crystal	symmetry	method	result
vacancy-ordered double perovskite SnCs₂Br₆	-	DFT (LDA)	formation energy from the elements -1.58 eV/atom
ordered Cd₀.₂₅Mg₀.₇₅Se₀.₂₅Te₀.₇₅	Pmm2	DFT-PBEsol	hole effective mass (harmonic mean over directions) 0.357 m0; Hill-averaged shear modulus GH 12.67 GPa; VRH Young's modulus 34.38 GPa; Poisson's ratio (Voigt–Reuss–Hill average) 0.356; longitudinal sound speed in the polycrystalline material 3.668 km s⁻¹